Computed values

porous organosilicate glass (SiCOH) with two methyl groups to three Si (modelled as Si27C18O45H54), reaction Si-CH3 + H2O → Si-OH + CH4 of one molecule with one Si-CH3 bond, at one 1.84 Å bond picked as typical, with the attacked Si bonded to 3 O and 1 C, and the leaving C to 3 H and 1 Si at angles of 110°, 111° and 111° to the bond, with the molecule beside it, before it reacts by r2SCAN+rVV10 (remark: the glass is a bond-switching model) → partial charge of the attacked silicon from Bader analysis 3.15 e, Bader charge on the leaving C atom -0.74 e, Bader charge on the O atom of the molecule -1.24 e, AIM charge on the hydrogen atom being transferred 0.61 e